DFT results

r2SCAN meta-GGA gives an O atom (neighbours Zn at 1.90 Å (which has 4 O), Zn at 2.01 Å (4 O), Zn at 2.06 Å (5 O), In at 2.14 Å (5 O); 5.07 Å from the defect) at interstitial H (charge 0; as H on metal; nearest metals Zn at 1.7 Å, Zn at 1.7 Å, Zn at 2.8 Å, Zn at 3.0 Å and Zn at 3.1 Å) in amorphous oxide with a metal composition of In:Ga:Zn = 1:3:6 (remark: a learned potential made the glass; the structure isn't a minimum in HSE06; this form is never the stable one in HSE06) a net s spin on the atom (in its PAW sphere) of 0.002 electrons and a net p spin on the atom (in its PAW sphere) of 0.087 electrons.
optB88-vdW//r²SCAN+rVV10 gives the reaction Ru(EtCp)2 → C14H17Ru* + H* (by C-H scission, on the surface's metal atoms; Ru(EtCp)2 = bis(ethylcyclopentadienyl)ruthenium) at a full inhibitor layer of butanethiol (bound by BuSH → C4H9S* + ½ H2; 5.6 per nm²) on bare (100) face of TiN (1.78 nm² periodic slab model) (remark: not checked against measurements; from a constrained structure, not a true saddle; the inhibitors move aside, over an unknown barrier; the reference layer relaxed to a lower form) a transition-state energy (relative to the separated reactants) of 3.56 eV and a shift of the transition-state energy by the inhibitor (inhibited less uninhibited surface, each at its best site) of 3.35 eV.
optB88-vdW//rev-vdW-DF2 gives surface-bound C$_2$H$_2$ on silicon-terminated C54-TiSi$_2$(111) (remark: the same calculation in rev-vdW-DF2 missed its lab check) an adsorption energy (negative if bound) of -2.43 eV and a formation energy (against CH4(g) and H2(g)) of 2.00 eV.
rev-vdW-DF2 gives Mo(CH2CHCH) adsorbed on Mo(110) a net Bader charge on the adsorbate of -1.00 e, a work function change on adsorption (one adsorbate per 1.12 nm²) of -0.66 eV and a highest harmonic wavenumber of the adsorbate of 3035 cm-1.